formula	symmetry	case	method	result
HgZn2S3	P3m1	+0.5% biaxial strain in the (0001) plane	DFT (PBEsol)	hole mass (harmonic mean over directions) 0.298 m_e; energy relative to the unstrained cell 0.309 meV/atom; mean in-plane stress, positive in tension 0.576 GPa
Zn₃SSe₂	P3m1, #156	-	DFT (PBE)	lattice constant a 3.988 Å; lattice constant c 9.775 Å; density 4.763 g/cm³; mean distance to the nearest neighbour 2.418 Å